Crystal  Symmetry  Theory  ħω_p (intraband, unscreened) [eV]  Minimum unscreened plasma energy over polarizations [eV]  Lowest plasmon energy [eV]  Quasi-static Q_LSPR (−ε1/ε2) at 633 nm  Total solar absorptance of an opaque surface [%]  VLT (10 nm film) [%]
LaMg7Cu5  Imm2  r2SCAN  3.77  3.54  11.31  0.83  26  29
SrIn2  P63/mmc  r2SCAN  1.64  1.16  10.92  0.27  40  14